Calculated properties

rev-vdW-DF2 predicts that monatomic nitrogen adsorbed on the (111) facet of Rh after adsorption of ethyl-Cp groups to an areal density of 1.9 nm⁻² (1.57 nm² cell) has a shortest N-Rh distance (adsorbate N, surface Rh) of 1.90 angstrom.